First-principles data

## La2Mg (P4/mmm, #123)
MACE-MPA-0 (machine-learned potential) results
formation energy from the elements: -0.07 eV atom⁻¹

## KB3S5 (P1, #1)
MACE-MPA-0 (machine-learned potential) results
formation energy from the elements: -0.64 eV atom⁻¹

## AuMoZr2 (P4/mmm, #123)
MS-PBEl results
formation energy from the elements: -0.41 eV atom⁻¹

## AlZnV4N2 (P-6m2, #187)
PET-OMat-S (machine-learned potential) results
formation energy from the elements: -0.74 eV atom⁻¹

## Ra4S3O (C2/m, #12)
r²SCAN+D4 results
formation energy from the elements: -2.28 eV atom⁻¹

## Re2W2S7Se (P3m1, #156)
r2SCAN results
remark: doubtful: it includes the strain energy of another functional's geometry
formation energy from the elements: -0.58 eV atom⁻¹

## BGa4P4Sb (R3m, #160)
r2SCAN results
formation energy from the elements: -0.18 eV atom⁻¹

## ScYSe2 (R-3m, #166)
PET-MAD-S 1.6 (machine-learned potential) results
formation energy from the elements: -1.92 eV atom⁻¹